ZnO, C replacing O, charge +1, spin 3/2, about C3v symmetry, nucleus: Zn with 3 O at 1.93 to 1.94 Å and 1 C at 2.14 Å, 2.14 Å from the atom with the most spin, mean of 3 alike / DD-PBE0 on HSE06 geometries (remark: this charge is never the stable one) / quadrupole coupling constant of ⁶⁷Zn 32.7 MHz / site spin magnetisation (Voronoi-cell integration) 0.111 electrons
InGaZnO<sub>4</sub> [P2/m], N replacing O next to N replacing O, Ga and Zn ordered in rows, charge +3, spin 1/2, on the O site with 2 Ga and 2 Zn at a mean 1.99 Å and the O site with 1 Ga and 3 In at a mean 2.15 Å, about Cs symmetry, nucleus: Zn with 3 O at 1.92 to 1.94 Å, 3.22 Å from the atom with the most spin, mean of 2 alike / r2SCAN on HSE06 geometries / quadrupole coupling constant of ⁶⁷Zn 47.0 MHz / site spin magnetisation (Voronoi-cell integration) 0.018 electrons